Calculated properties

crystal & symmetry & system & method & remark & result \\
\hline
low-density amorphous InGaZnO$_{4}$ (4.75 g/cm³) & - & O atom (bonded to 2 In and 1 Zn; 3.27 Å from the defect) at interstitial H (charge +1; as a hydroxyl; nearest metals Ga at 2.4 Å, In at 2.7 Å, Zn at 2.9 Å, In at 2.9 Å and Zn at 3.2 Å) & DFT-r2SCAN & not checked against measurements; a learned potential made the glass; without the cell's charged background, about 0.2 eV higher per unit of positive charge; with the core hole its sign may differ & initial-state O 1s core-level binding energy shift relative to the O average in the defect-free film 0.42 eV; initial-state O 1s core-level binding energy shift relative to the same atom in the defect-free structure 0.19 eV \\
bare Cu(111) & - & reaction [CH3S]* + Ru(tmm)(CO)3 → [CH3S]Ru(tmm)(CO)2* + CO (Ru(tmm)(CO)3 = tricarbonyl(trimethylenemethane)ruthenium) at a full inhibitor layer of methanethiol (bound by MeSH → CH3S* + ½ H2; 6.1 per nm²), 1.48 nm² cell & r2SCAN+rVV10 & not checked against measurements; an unconfirmed saddle & apparent barrier (transition state vs. separated reactants) 1.51 eV; activation energy from the adsorbed state 2.01 eV \\
tungsten carbide (WC) & P$\bar{6}$m2 & isolated [0001] wire in vacuum, 1.06 nm in diameter,, modeled as a periodic W$_{12}$C$_{12}$ cell of 24 atoms & PBEsol on rescaled r2SCAN geometries & functionals differ widely on its moments & maximum magnetic moment per atomic site 0.00 μ_B \\
gas-phase dissociative electron attachment e⁻ + IrCp(CO)(PF3) → Ir(CO)(PF3)⁻ + Cp & - & - & ωB97M-V//ωB97X-D3(BJ) & not checked against measurements & thermochemical onset at 0 K 2.33 eV \\
a-Al$_{2}$O$_{3}$ (7.2 OH/nm²) & - & reaction O-H* + MoF6 → O-MoF5* + HF at a full inhibitor layer of bis(dimethylamino)dimethylsilane (bound by SiMe2(NMe2)2 + H* → SiC4H12N* + C2H7N; 1.8 per nm²), at a gas pressure of 10 Pa, in a 1.11 nm² simulation cell & transition-state theory on optB88-vdW//r2SCAN+rVV10 & not checked against measurements; from a constrained structure, not a true saddle; one patch of a glass that a learned potential made; the slab has a lower form; the top may be a constrained point on the way into the layer; with estimated vibrations & lg(r$_{net}$ / s⁻¹) per site, competing pathways excluded, T = 250 °C 0.0; lg(r$_{net}$ / s⁻¹) per site, competing pathways excluded, T = 400 °C -0.1; lg(r$_{net}$ / s⁻¹) per site, competing pathways excluded, T = 550 °C -0.2 \\
palladium telluride (PdTe$_{2}$) & P$\bar{3}$m1 & after r2SCAN structural relaxation & DFT-r2SCAN & without dispersion, so weakly bound layers or chains may lie too far apart & G/A (ballistic) across (0001) 0.521 ×10¹⁵ S/m²; G/A (ballistic) across (10$\bar{1}$0) 0.554 ×10¹⁵ S/m²; G/A (ballistic) across (11$\bar{2}$0) 0.558 ×10¹⁵ S/m²; G/A (ballistic) across (10$\bar{1}$1) 0.540 ×10¹⁵ S/m² \\
Langmuir–Hinshelwood step cyclo[C(CHCH$_{3}$)CHCH(O)CHCHCH](a) + O(a) → cyclo[C(CHCH$_{2}$)CHCH(O)CHCHCH](a) + OH(a) over Mo(111) & - & - & rev-vdW-DF2 & this method missed its lab check & activation barrier with respect to the separately adsorbed reactants 0.90 eV \\
WOCl$_{4}$ + Si$_{2}$H$_{6}$ → WO(SiH$_{3}$)Cl$_{3}$ + SiH$_{3}$Cl (silylation, gas phase) & - & - & PBE0-D3(BJ)//ωB97X-D3(BJ) & not checked against measurements & Δ$_{r}$H(298 K) -16.3 kJ mol⁻¹ \\
zinc-blende GaAs & F-43m & Pd on Ga's site & DFT-r2SCAN & this charge state isn't settled & QTAIM charge of the Pd atom with the defect in the -1 charge state -0.19 e \\
Zr(NEtMe)4 adsorbed on amorphous SiO2 with 4.1 OH per nm² & - & molecular adsorption, coverage 0.69 nm⁻² & HSE06-D3//r2SCAN+rVV10 & the same calculation in r2SCAN+rVV10 missed its lab check; one small patch, and a learned potential made the glass; the surface is metastable, as it has a lower form; at best metastable, as a reacted form is lower in r2SCAN+rVV10 & adsorption energy, negative when adsorption is favourable -1.54 eV \\
bare β-Si3N4(0001) & - & Br atom (bonded to H, and to Si of the surface) of intact adsorbed HBr, coverage 0.67 per nm² & r2SCAN+rVV10 & the surface is metastable, as it has a lower form; at best metastable, as a reacted form is lower & Br–H bond length 1.44 Å; distance from adsorbate Br to the bonded surface Si atom 2.49 Å; perpendicular height above the outermost heavy atom of the adsorbate-free substrate 1.6 Å \\
the product complex of the gas-phase ligand exchange TaBr5 + Al(CH3)2Cl → TaBr4Cl + Al(CH3)2Br & - & singlet & ωB97X-D3(BJ) & - & S − ΣS(free reactants) at 298 K, 1 bar -180.0 J/(mol K); additional inter-reactant Br–Al bond distance 2.45 Å; Mayer bond order (MBO) of the additional Br–Al bond linking the reactants 0.58; net Hirshfeld charge on the first reactant moiety 0.10 e \\
a-TiO$_{2}$ (4.1 OH/nm²) & - & reaction C4H12NOSi* + H* → C4H13NOSi at a full inhibitor layer of bis(dimethylamino)dimethylsilane (bound by SiMe2(NMe2)2 + H* → SiC4H12N* + C2H7N; 2.0 per nm²), 1.46 nm² supercell & transition-state theory on rev-vdW-DF2//r2SCAN+rVV10 & r2SCAN+rVV10 missed its lab check on layers' densities and losses; one patch of a glass that a learned potential made & activation energy from the local Arrhenius slope for gaseous product desorption at 250 °C 1.07 eV; log10[k$_{des}$(product) (s⁻¹)] at 250 °C 9.9 \\
pseudomorphic Ta overlayer on Au(111) & - & - & DFT-PBEsol & the same calculation in r2SCAN+rVV10 missed its lab check on wetting & ΔE$_{f}$ (ML 1) per atom vs. unstrained bulk metal, negative for wetting 0.89 eV; energy change per atom on transferring metal from its unstrained bulk to monolayer 2 -0.14 eV; energy change per atom on transferring metal from its unstrained bulk to monolayer 3 0.12 eV; Δγ for the first monolayer, bulk-metal reference 1.97 J/m2; E$_{b}$(1 ML) = (E$_{slab}$ + N E$_{atom}$ − E$_{ML}$/slab)/N 8.04 eV; energy of the substrate-capped first monolayer relative to the uncapped overlayer, per film atom -0.93 eV \\
gallium oxide (Ga$_{2}$O$_{3}$) & C2/m & β-Ga2O3 prototype, lattice parameters b < c < a, monoclinic angle β = 104°, equal biaxial tensile strains in (010), σ$_{⊥}$ = 0 & DFT-r2SCAN & past the first instability in r2SCAN & volume strain ε$_{V}$ at 14% in-plane biaxial strain 25.1 %; volume strain ε$_{V}$ at 16% in-plane biaxial strain 29.6 % \\
acetic acid adsorbed on bare InP(110) & - & coverage 0.68 per nm², intact & ωB97M-V//r2SCAN+rVV10 & the same calculation in r2SCAN+rVV10 missed its lab check & adsorption energy, negative when adsorption is favourable -1.14 eV \\
a-HfO$_{2}$ (6.7 OH/nm²) & - & reaction O-H* + GaMe3 → O-GaMe2* + CH4 (GaMe3 = trimethylgallium), at a gas pressure of 10 Pa, in a 1.19 nm² simulation cell & transition-state theory on optB88-vdW//r2SCAN+rVV10 & r2SCAN+rVV10 missed its lab check on sticking probabilities; one patch of a glass that a learned potential made & lg(r$_{net}$ / s⁻¹) per site, competing pathways excluded, T = 150 °C 4.2; lg(r$_{net}$ / s⁻¹) per site, competing pathways excluded, T = 250 °C 3.3; lg(r$_{net}$ / s⁻¹) per site, competing pathways excluded, T = 350 °C 2.5; lg(r$_{net}$ / s⁻¹) per site, competing pathways excluded, T = 450 °C 1.9 \\
reaction of HF with Ge(OH)$_{3}$(SnH$_{3}$) in water to give GeF(OH)$_{3}$ and SnH$_{4}$ & - & pure water as a continuum only, non-dissociated solutes at 1 mol/L & ωB97M-V/SMD//B3LYP-D4 & checked against only a few measurements; the continuum hydrates HF too weakly & Gibbs free energy change for the reaction at 25 °C -19.3 kJ mol⁻¹; reaction energy (electronic, no ZPE or thermal corrections) -8.1 kJ mol⁻¹ \\
product complex (PC) for the ligand exchange WOF$_{4}$(g) + Si$_{2}$H$_{6}$(g) → WH(O)F$_{3}$(g) + SiH$_{3}$SiH$_{2}$F(g) & - & singlet state & r2SCAN-D4//ωB97X-D3(BJ) & not checked against measurements & enthalpy minus the summed enthalpies of the isolated reactants, all at 298 K -6.3 kJ mol⁻¹ \\
the gas-phase dissociation CHI2⁻ → CHI + I⁻ & - & - & ωB97M-V//ωB97X-D3(BJ) & not checked against measurements; a ground state's spin is unsure & D(0 K) 1.38 eV \\
interstitial N atom at the coincidence interface formed by the RuAl(110) and Ti(0001) surfaces & - & 1 solute per 1.26 nm², 10:18 surface unit cell match, twist angle 5.3°, Ti strain -2.2% and -4.2% & DFT-PBEsol & the same calculation in r2SCAN missed its lab check; an idealized interface, with no sites tried inside the Ti; the conductor would break within itself first & effect of solute on work of separation, per solute atom, Rice-Wang (positive = cohesion-enhancing, negative = embrittling), Ti-side fracture surface carrying the solute -0.95 eV \\
gas-phase reaction WO2Cl → WOCl + O & - & - & a collision-limit estimate on ωB97M(2)//PBE0-D3(BJ) with Lindemann falloff & not checked against measurements & log k upper limit (base 10, k in s⁻¹) at 300 °C and 100 Pa N$_{2}$ -48.7 \\
an O vacancy with added 2 F near the interface of monoclinic HfO2(001) on amorphous SiO2 & - & 0.2 Å into the monoclinic HfO2 from interface 1 & DFT-HSE06 & one site in one model & net magnetic moment (spin only) in charge state -1 1 μ_B; largest Hirshfeld atomic magnetic moment, on Si, in charge state -1 0.64 μ_B \\
a-InZnO (In:Zn = 1:1) & - & O atom (neighbours Zn at 1.93 Å (which has 4 O), In at 2.19 Å (4 O), In at 2.31 Å (6 O), In at 2.36 Å (7 O); 3.24 Å from the defect) at interstitial H (charge -1; as H on metal; nearest metals In at 1.8 Å, Zn at 2.3 Å, Zn at 2.7 Å, Zn at 2.9 Å and Zn at 3.0 Å) & HSE06 ΔSCF on r2SCAN geometries & not checked against measurements; a learned potential made the glass; usually not the lowest form at this charge; includes a lasting rearrangement of the glass; without the cell's charged background, about 0.2 eV higher per unit of positive charge & ΔE$_{B}$(O 1s) with respect to the pristine-film O average -0.54 eV \\
one rhodium atom on free-standing monolayer 1H-TaS$_{2}$ with one tantalum vacancy & - & - & RPBE on rev-vdW-DF2 geometries & the same calculation in r2SCAN+rVV10 missed its lab check & E$_{b}$ at the lowest-energy site, relative to the free atom (positive = bound) 9.02 eV; saddle-point energy for passing through, measured from the free-atom limit -5.25 eV; lowest-energy-site energy with respect to an adatom on the pristine monolayer -5.52 eV; saddle-point energy for permeation through the sheet, relative to an adatom on the pristine sheet -1.75 eV \\
dissociation of adsorbed CO$_{2}$ into adsorbed CO and O on Ru(0001) & - & - & harmonic transition-state theory on r2SCAN+rVV10//rev-vdW-DF2 & the same calculation in rev-vdW-DF2 missed its lab check on barriers & base-10 logarithm of the forward reaction rate constant in s⁻¹ at 200 °C 9.4; base-10 logarithm of the forward reaction rate constant in s⁻¹ at 300 °C 10.1; base-10 logarithm of the forward reaction rate constant in s⁻¹ at 400 °C 10.7; log10 of the reverse rate coefficient in s⁻¹ per surface site at 300 °C, for unit coverages of the reacting species -3.3; log10 of the probability of reaction per surface impingement from the gas at 300 °C -0.1 \\
loss of one H atom from adsorbed AlH(CH$_{3}$)Cl to the Al/Rh-terminated RhAl(110) surface, leaving Al(CH$_{3}$)Cl* and H* & - & - & rev-vdW-DF2 & this method puts whole depositions too far uphill & reaction energy for separately adsorbed reactants and products 0.02 eV \\
interstitial H in amorphous In-Ga-Zn-O with an In:Ga:Zn atomic ratio of 1:2:1 & - & realization no. 7 of the 171-atom cell & HSE06 (relaxed in HSE06) & a learned potential made the glass; the activation energy is too high, to judge by measurements & percolation barrier for migration, referenced to the deepest site, charge +1 1.29 eV \\
a-In–Ga–Zn–O with cation ratio In:Ga:Zn = 1:1:4 & - & Zn atom (bonded to 5 O; to 4 O without the defect; 3.55 Å from the defect) at an O vacancy (charge +2; the missing O was bonded to 1 Ga and 3 Zn; nearest metals Zn at 2.2 Å, Zn at 2.4 Å, Ga at 2.4 Å, Zn at 2.6 Å and Ga at 3.1 Å) & HSE06 on r2SCAN geometries & such values missed their lab check; a learned potential made the glass & C_Q(⁶⁷Zn) -39.5 MHz \\
cyclo[CCHCHCHCH]* + * → cyclo[CCCHCHCH]* + H* over Rh(211) & - & - & optB88-vdW//rev-vdW-DF2 & not checked against measurements & reaction energy for separately adsorbed reactants and products 0.27 eV \\
Si_ad on Si-terminated PdSi(100) (MnP type) & - & unreconstructed surface & r2SCAN + transition-state theory with r2SCAN vibrations & this method missed its lab check on pure metals' adatoms; a lower path may exist; another, rearranged cut of this plane is lower; this ideal face wouldn't be stable in equilibrium & decimal logarithm of the defect diffusivity in cm²/s for surface migration across [010] at 300 °C -7.3 \\
(001)-(2×1) surface of Si, clean away from the reaction site & - & reaction SnH2* → Sn* + H2(g) (elimination from an adsorbed fragment; the group's H leaves with one of its own H atoms) bridging neighbouring atoms of two dimers in one row (Si and Si), 2.36 nm² surface cell & HSE06-D3(BJ)//r2SCAN+rVV10 & not checked against measurements; a state with two lone dangling bonds may have a lower, spin-polarized form & barrier height 1.77 eV; E$_{b}$,rev referenced to the adsorbed products 1.49 eV \\